Calculated properties

| Crystal | Space group | Theory | Result | lab value |
|---|---|---|---|---|
| layered LiNbO₂ | - | r²SCAN | n-type DOS effective mass 5.5 m₀; conduction band effective density of states N_c at 300 K 3.3e+20 cm⁻³; gap to the next-higher conduction band 0.00 eV; effective mass of holes 0.72 m₀; density of states effective mass of holes 0.81 m₀; effective density of states for holes at T = 300 K 1.8e+19 cm⁻³ | - |
| AlVO4-type AlPO₄ | - | HSE | calculated electronic band gap 7.70 eV | AlPO4 (phase not stated): optical gap = 8.1 eV |
| HfZr₂Pd intermetallic | #123 | r²SCAN | D(E_F) 0.84 per eV per atom | - |
| calcium zinc silicide CaZnSi | #194 | r²SCAN | color coordinate L* 77; redness (a*) -8; CIELAB b* 16; CIELAB chroma C* 17 | - |
| potassium copper protactinium selenide KCuPaSe₃ | #63 | HSE | calculated electronic band gap 2.07 eV | - |
| RhPt₄Cu₃ intermetallic | #139 | r²SCAN | 4d orbital population per Rh atom (occupied states) 8.3; occupied Rh 4d band center relative to the Fermi level -2.71 eV; 5d orbital population per Pt atom (occupied states) 9.0; occupied Pt 5d band center relative to the Fermi level -3.38 eV; 3d orbital population per Cu atom (occupied states) 9.7; occupied Cu 3d band center relative to the Fermi level -2.37 eV | - |
| barium yttrium rhodium oxide Ba₃YRh₂O₉ | #164 | r²SCAN | 2p orbital population per O atom (occupied states) 5.0; occupied O 2p band center relative to the Fermi level -3.05 eV | - |
| barium gallium germanide Ba₃Ga₄Ge₂ | #12 | r²SCAN | average atomic basin volume of barium from Bader analysis 29.3 Å^3; average atomic basin volume of gallium from Bader analysis 26.0 Å^3; average atomic basin volume of germanium from Bader analysis 30.7 Å^3 | - |
| IrV2S4 | C2/m | r²SCAN | mean atomic spin moment of vanadium including its induced spin density 2.09 Bohr magnetons | - |
| Gd₂Rh₂Cd intermetallic | #71 | r²SCAN | formation energy per atom -0.68 eV atom⁻¹ | - |
| KCaSbCl6 | P312 | r2SCAN+rVV10 shifted to the HSE06 gap | long-wavelength limit of the optical refractive index n_∞ 1.83; electronic part of the relative permittivity (ε_el) 3.37; refractive index n (λ = 589 nm) 1.90; optical anisotropy Δn in the long-wavelength limit 0.030; double refraction for 589 nm light 0.034; Abbe no. 18 | - |
| calcium magnesium fluoride CaMg₂F₆ | #12 | r²SCAN | V_zz(Ca) 3.67 ×10²¹ V/m²; EFG asymmetry parameter η at the Ca site 0.28; magnitude of the Ca quadrupole coupling constant 3.62 MHz; max. NQR freq. (Ca) 0.770 MHz; V_zz(Mg) 0.60 ×10²¹ V/m²; EFG asymmetry parameter η at the Mg site 0.59 | - |